Computed values

## titanium oxyfluoride (TiOF$_{2}$) (space group P3$_{1}$21, trigonal)
DFT-r2SCAN results
total magnetic moment per atom: 0.00 Bohr magnetons per atom

## NaNbWB$_{6}$ (sodium niobium tungsten boride) (space group R3m, rhombohedral)
DFT-r2SCAN results
total magnetic moment per atom: 0.00 Bohr magnetons per atom

## Y4PdTl12 (space group Im-3m)
DFT-r2SCAN results
total magnetic moment per atom: 0.00 Bohr magnetons per atom

## NbMoO5(OH) (space group P1)
r2SCANh results
total magnetic moment per atom: 0.00 Bohr magnetons per atom

## LiIn$_{2}$ intermetallic (space group I4/mmm, tetragonal)
DFT-r2SCAN results
total magnetic moment per atom: 0.00 Bohr magnetons per atom

## praseodymium gallium garnet (Pr$_{3}$Ga$_{5}$O$_{12}$)
DFT-PBEsol results
remark: 4f moments left out
total magnetic moment per atom: 0.00 Bohr magnetons per atom

## CoAl3O6 (space group R3)
DFT-r2SCAN results
total magnetic moment per atom: 0.00 Bohr magnetons per atom

## Ti2Ir2AlB2 (space group Cmmm)
DFT-r2SCAN results
total magnetic moment per atom: 0.00 Bohr magnetons per atom

## CdAl2SnSb4 (space group I-42m)
r2SCAN+rVV10 results
total magnetic moment per atom: 0.00 Bohr magnetons per atom

## Sr$_{3}$Bi$_{4}$I$_{2}$ (strontium bismuth iodide) (space group I4/mmm, tetragonal)
rev-vdW-DF2 results
total magnetic moment per atom: 0.00 Bohr magnetons per atom

## Al(SCN)S (space group C2/m, monoclinic)
r2SCAN+rVV10 results
total magnetic moment per atom: 0.00 Bohr magnetons per atom

## Sc$_{3}$Hf$_{3}$OsSb$_{2}$ (scandium hafnium osmium antimonide) (space group P$\bar{6}$2m, hexagonal)
DFT-r2SCAN results
remark: the magnetic order is undecided
total magnetic moment per atom: 0.17 Bohr magnetons per atom

## HfMo$_{3}$N$_{4}$ (hafnium molybdenum nitride) (space group P$\bar{3}$m1, trigonal)
DFT-PBE results
total magnetic moment per atom: 0.00 Bohr magnetons per atom

## Sr$_{2}$ScHO$_{3}$ (space group I4mm, tetragonal)
DFT-r2SCAN results
total magnetic moment per atom: 0.00 Bohr magnetons per atom

## Li$_{2}$Cd$_{3}$PbBi$_{4}$ intermetallic (space group P4/mmm, tetragonal)
DFT-r2SCAN results
total magnetic moment per atom: 0.00 Bohr magnetons per atom

## tetragonal NaYNi2O4 (space group P4/mmm)
DFT-r2SCAN results
total magnetic moment per atom: 0.00 Bohr magnetons per atom

## MgInAlS$_{4}$ (magnesium indium aluminum sulfide) (space group I$\bar{4}$, tetragonal)
DFT-r2SCAN results
total magnetic moment per atom: 0.00 Bohr magnetons per atom

## cubic perovskite BaMoO$_{3}$ (space group Pm$\bar{3}$m, cubic)
r2SCAN+rVV10 results
total magnetic moment per atom: 0.00 Bohr magnetons per atom

## cubic La3TlN (space group Pm-3m)
r2SCAN+rVV10 results
total magnetic moment per atom: 0.00 Bohr magnetons per atom

## Ca$_{2}$CoGa$_{4}$Ge$_{2}$ (calcium cobalt gallium germanide) (space group I4/mmm, tetragonal)
DFT-r2SCAN results
total magnetic moment per atom: 0.00 Bohr magnetons per atom

## LiCaScN2 (space group Cmc21)
r2SCAN+rVV10 results
total magnetic moment per atom: 0.00 Bohr magnetons per atom

## Ag2PdI4 (space group Cmce)
r2SCAN+rVV10 results
total magnetic moment per atom: 0.00 Bohr magnetons per atom

## MoPoTe (space group Pnma, orthorhombic)
DFT-r2SCAN results
total magnetic moment per atom: 0.00 Bohr magnetons per atom

## ordered Rb$_{0.5}$Na$_{0.5}$I (space group R$\bar{3}$m, rhombohedral)
r2SCAN+rVV10 results
total magnetic moment per atom: 0.00 Bohr magnetons per atom